{"formula": "alpha-cristobalite SiO₂ (101) surface carrying 4.9 × 10¹⁴ single silanols/cm²", "case": "band of the rock of CH3 bonded to Si (the highest in wavenumber of 3 such; 3 modes per cell) at the reacting site before the step O-SiMe3* + SiCl4 → O-SiCl3* + SiMe3Cl (earlier: SiMe3(NMe2) binds at O-H and loses NMe2 as HNMe2), A_cell = 1.6 nm²", "xc": "r2SCAN+rVV10", "remark": "not checked against measurements", "infrared intensity (per cell, field normal to the surface) [km/mol]": 25}
{"formula": "4H-SiC", "case": "Ti_Si-Si_C associate, 4H polytype, charge +1, C3v symmetry, atom: the defect's Si, with 3 Si and 1 Ti as neighbours", "xc": "r2SCAN", "single-atom (Einstein) wavenumber (stiffest axis, with all other atoms held) [cm-1]": 462, "single-atom (Einstein) wavenumber (middle axis, with all other atoms held) [cm-1]": 459, "single-atom (Einstein) wavenumber (softest axis, with all other atoms held) [cm-1]": 394}
{"formula": "bare β-Si3N4(0001)", "case": "Xe atom (bonded to Si of the surface) of reacted XeF2 (split into Xe (on Si) and 2 × F (on Si)), coverage 0.67 per nm²", "xc": "HSE06 ΔSCF on r2SCAN+rVV10 geometries", "remark": "its lab check passed, but had no case like this; the surface is metastable, as it has a lower form; other products may be lower; less sure, as electrons probably drifted into a level that the hole pulls down", "core-level Xe 3d5/2 binding energy (from the vacuum level of the adsorbate-free surface, calibrated to one measured line) [eV]": 676.91}
{"formula": "otherwise unpassivated InSb(110) surface", "case": "reaction CH3* + H* → CH4(g) (recombinative desorption) at two top atoms that face each other across a trough (In-CH3 and Sb-H), lateral cell area of 1.80 nm²", "xc": "r2SCAN+rVV10", "Bader charge of the reacting In atom at the transition state [e]": 0.64, "Bader charge of the reacting Sb atom at the transition state [e]": -0.34, "Bader charge of the reacting H atom at the transition state [e]": -0.01, "Bader charge of the reacting C atom at the transition state [e]": -0.39}
{"formula": "H at an interstitial site near the interface between (001)-oriented silicon and its SiO₂ overlayer in model 2", "case": "7.0 Å into Si, measured from interface 2, 2 Si bonds (q = +1), 1 Si bonds (q = -1)", "xc": "HSE06", "remark": "one site in one model; a metastable level; its depth differs with its charge; this method missed its lab check", "transition level above valence band of Si (0/-1) [eV]": 0.68, "transition level below conduction band of Si (0/-1) [eV]": 0.45, "transition level above valence band of amorphous SiO2 (0/-1) [eV]": 4.43, "transition level below conduction band of amorphous SiO2 (0/-1) [eV]": 3.05}
{"formula": "LiF(100)", "case": "ligand transfer F* + SiCl3(CH3) → Cl* + SiFCl2(CH3), which hands Cl to a top Li atom (originally bonded to 5 F), 1.18 nm² cell", "xc": "ωB97M-V//r2SCAN+rVV10", "remark": "r2SCAN+rVV10 missed its lab check on barriers; a lower path may exist; the product has a lower form", "overall barrier (largest rise from any state to a later one, desorption included) [eV]": 1.80}
{"formula": "tetragonal Al3 Hf1", "sg": "I4/mmm", "case": "freestanding 1.49-nm-diameter nanowire oriented along the [100] direction, tI8 D0₂₂ lattice, 40 atoms per period along the axis, as Al₃₀Hf₁₀", "xc": "RPBE on rescaled r2SCAN geometries", "remark": "not checked against measurements; partly reconstructed from the ideal cut", "excess energy over the bulk crystal (0 K) [eV/atom]": 0.521, "excess energy per nominal surface area (0 K) [J/m²]": 1.78}
{"formula": "dissociation of adsorbed CH₂N(CH₂)CH₂CH₂N into CH₂CH₂N(CH₂)CH₂* and N* on Al-terminated Ni₂Al₃(101̄1)", "xc": "RPBE//rev-vdW-DF2", "remark": "not checked against measurements", "reaction energy (each species adsorbed separately) [eV]": -0.81}
{"formula": "Sn-substituted InAlP₂ (P-4m2, 3.12% of Al atoms replaced, dopant density 3.4×10²⁰ cm⁻³)", "case": "ordered alloy, periodically repeated neutral dopants, lattice constants fixed at the undoped r2SCAN values, no SOC", "xc": "LAK on r2SCAN geometries", "remark": "not checked against measurements", "magnetic moment per dopant [μB]": 0.99, "magnetic moment on Sn [μB]": 0.17, "magnetic moment on Sn's neighbors [μB]": 0.33}
{"formula": "amorphous HfO₂/amorphous InGaZnO₄ heterostructure", "case": "O atom (bonded to 2 Ga at 1.84 to 1.88 Å and 1 In at 2.07 Å; 4.5 Å from the defect's centre; 4.3 Å into the amorphous InGaZnO4 from the other interface) at an O vacancy (charge +2; 6.5 Å into the amorphous InGaZnO4 from the interface) in a stack", "xc": "r2SCAN ΔSCF on HSE06 geometries", "remark": "atoms' shifts narrowly missed their lab check; one small model of the interface", "core-level O 1s binding-energy shift (relative to the same atom without the defect) [eV]": 0.49}
{"formula": "tungsten-doped anatase TiO₂ (I41/amd), 3.12% Ti-site substitution, 9.1×10²⁰ cm⁻³", "case": "periodic dopants in charge state q = 0, undoped lattice parameters from r2SCAN, w/o SOC", "xc": "TASK on r2SCAN geometries", "remark": "not checked against measurements; the Fermi level is uncertain", "Fermi level above the conduction band edge [eV]": 0.440}
{"formula": "atomic Ni on a single HfSe₂ sheet (1T polytype, isolated adatom)", "xc": "PBEsol", "remark": "the same calculation in r2SCAN+rVV10 missed its lab check on barriers", "hopping diffusion barrier in the easiest direction [eV]": 1.035}
{"formula": "diamond cubic Si", "sg": "Fd-3m", "case": "interstitial F next to interstitial O, net spin 1 μB at charge 0 and 0 μB at charge -1, in a metastable form at charge 0", "xc": "DD-r2SCAN", "remark": "one charge is never the lowest (negative U); such values missed their lab check", "effective phonon energy (charge 0, along the 0/-1 configuration coordinate) [meV]": 26, "relaxation energy (charge -1, from the geometry of charge 0) [eV]": 0.46, "Huang Rhys factor (charge -1, from the geometry of charge 0)": 12, "effective phonon energy (charge -1, along the 0/-1 configuration coordinate) [meV]": 37, "emission width at 0 K (electron capture at charge 0) [eV]": 0.26}
{"formula": "a free-standing (100) film of 6 cation layers cut from polar orthorhombic (Pca21) ZrO2", "case": "polar axis c, 1×2 cell, bare, doped with 1 Sn for Zr per 51 Å² cell, dopants in the second cation layer", "xc": "r2SCAN on r2SCAN+rVV10 geometries", "remark": "not checked against measurements", "solution energy (taking up rutile SnO2 and giving off monoclinic ZrO2) [eV per Sn]": 0.205, "change on doping in the vacuum-level step (face near the dopants minus far face) [eV]": 0.19}
{"formula": "the gas-phase oxidative addition MoI4 + N2H4 → Mo(NH2)2I4", "xc": "transition-state theory with Eckart tunneling on PBE0-D3(BJ)//ωB97X-D3(BJ)", "remark": "the same calculation in ωB97M-V missed its lab check on rates; a lower saddle may exist; needs a change of spin, so may be far slower; may be far slower at low pressure; a path in another spin may be far faster", "log10 of the rate constant in cm³ molecule⁻¹ s⁻¹ (100 °C, triplet path, high-pressure limit)": -22.7, "log10 of the rate constant in cm³ molecule⁻¹ s⁻¹ (200 °C, triplet path, high-pressure limit)": -20.9, "log10 of the rate constant in cm³ molecule⁻¹ s⁻¹ (300 °C, triplet path, high-pressure limit)": -19.7, "log10 of the rate constant in cm³ molecule⁻¹ s⁻¹ (400 °C, triplet path, high-pressure limit)": -18.7}
{"formula": "the reaction SiH3CH3* → CH3* + SiH3* on Si-terminated CoSi2(111) precovered with 0.7 iPr-dad per nm²", "case": "1.49 nm² cell, iPr-dad: 1,4-diisopropyl-1,4-diazabutadiene", "xc": "r2SCAN+rVV10//rev-vdW-DF2", "remark": "the same calculation in rev-vdW-DF2 missed its lab check on clean surfaces' barriers; the clean surface's cell may differ in width", "energy of the transition state less that on the clean surface, both relative to the gas [eV]": 0.18}